orthorhombic Li3Cu13 in Amm2, No. 38 by r²SCAN → net magnetic moment μ 0.0 μB per atom